Formula & Symmetry & System & Theory & no. of unpaired electrons for defect charge +2 & no. of unpaired electrons for defect charge +1 & no. of unpaired electrons for defect charge 0 & no. of unpaired electrons for defect charge -1 \\
\hline
ZrMo2O8 (zirconium molybdate) & No. 12 & Mo on the Zr site & r2SCAN+rVV10 with HSE06 band edges & 0.00 & 1 & 2 & 3 \\